Simulation summary

compound, space group, system, method, remark, result
elementary step MoH* → Mo* + H* over the silicon-terminated (10-11) facet of hexagonal MoSi2, -, -, optB88-vdW//rev-vdW-DF2, "the same calculation in rev-vdW-DF2 missed its lab check; the barrier may be too low, as DFT didn't follow the whole path", activation barrier relative to the adsorbed reactant 0.47 eV
the aqueous oxidation of the Si-Si bond of Si(SiH3)F2-SiH3 (a cluster model of silicon) by peracetic acid, -, "3 further explicit waters, etchant at 1 mol/L, multistep oxidation", DLPNO-CCSD(T)/CBS//B3LYP-D4 plus ωB97M-V/SMD solvation, this method missed its lab check, "ΔGRC relative to isolated reactants (T = 25 °C) 28.9 kJ/mol; ΔG_TS1 referenced to the separate reactants (Si–O bond making and H transfer, T = 25 °C) 48.1 kJ/mol; ΔG(separated reactants → intermediate adduct) at 25 °C 37.2 kJ/mol; ΔG‡ of TS2 measured from the separated reactants at 25 °C (Si–O formation with Si–Si and O–O scission) 60.0 kJ/mol; Gibbs free energy of the product complex relative to the separated reactants at 25 °C -537.8 kJ/mol"
a 3-layer stack of MoS2 in AbA BaB AbA stacking, -, "sites lettered from the bottom, anions in capitals", DFT-LDA, not checked against measurements, atom-averaged electrostatic potential of layer 2 minus that of layer 1 (counting from the bottom) 12.9 mV; atom-averaged electrostatic potential of layer 3 minus that of layer 2 (counting from the bottom) -12.9 mV
reaction Ru(EtCp)(dmpd)* → Ru(EtCp)* + dmpd* on Ru(0001) precovered with 0.6 dmpd per nm², -, "1.59 nm² cell, dmpd: 2,4-dimethylpentadienyl", harmonic transition-state theory on RPBE//rev-vdW-DF2, "the path may rise further; any barrier to entering the layer is left out; only an estimate, as no saddle converged; may be too fast, as any rise to the separated fragments isn't counted; further bonds break past the saddle", log10 of the unblocked reaction probability per gas-surface encounter at 300 °C (no blocking by the layer) -24.6
aq. reaction producing CH3CH2OH + SiF(OH)3 from Si(OH)3(OCH2CH3) + HF, -, "in pure water, 1 M undissociated molecules, continuum solvation only", LC-ωPBE-D3(BJ)/SMD//B3LYP-D4, checked against only a few measurements; the continuum hydrates HF too weakly, G(products) − G(reactants) at 25 °C -41.9 kJ/mol
YCu2Ge2, I4/mmm, r2SCAN structure, LAK, -, areal ballistic conductance for transport normal to the (001) plane 0.394 ×10¹⁵ S/m²; areal ballistic conductance for transport normal to the (100) plane 0.411 ×10¹⁵ S/m²; areal ballistic conductance for transport normal to the (110) plane 0.394 ×10¹⁵ S/m²; areal ballistic conductance for transport normal to the (101) plane 0.412 ×10¹⁵ S/m²; areal ballistic conductance for transport normal to the (111) plane 0.398 ×10¹⁵ S/m²
rutile TiO2 with 1 Ti replaced by P and 1 O by N in a supercell of 8 formula units, -, "lowest-energy configuration found, zero stress, space group P1", DD-PBE0 on r2SCAN+rVV10 geometries, not checked against measurements, calculated bandgap energy 2.92 eV
clean gold (111) surface, -, "ordered monolayer of the thiol C10H5F17S (R-SH → RS* + ½ H2, R = 1H,1H,2H,2H-perfluorodecyl), grafting density 2.75 molecules/nm², 1 per simulation cell", optB88-vdW on rev-vdW-DF2 geometries, this kind of calculation missed its lab check; without the metal adatoms that real thiolates bind; such changes were mostly too negative; noisy by about 0.05 eV; without the herringbone reconstruction, coating-induced work function change -0.22 eV